Calculations on BaAgSn (space group P-6m2, no. 187) with r²SCAN (remark: doubtful) yield a density of states within about 0.2 eV of the Fermi level of 0.470 states/eV per atom.

With PBEsol, we obtain for GaAsS4 (space group I-4) a lowest optical phonon at the zone centre (negative if imaginary) of 79.32 cm⁻¹, a mean electronic relative permittivity of 6.440, a long-wavelength refractive index (mean over directions) of 2.538 and a birefringence (extraordinary less ordinary index) of 0.088.

Calculations on CdSiPSb (space group I212121, no. 24) with HSE06 yield a calculated smallest direct gap of 1.096 eV.

With GAM, we obtain for Al6P3AsSb2 (space group P3m1, no. 156) a calculated band gap of 0.60 eV.